Simulation summary

Calculations on Pt2Ni2GeSi3 (Pm) with optB86b-vdW yield a density of states within about 0.2 eV of the Fermi level of 0.241 states/eV per atom.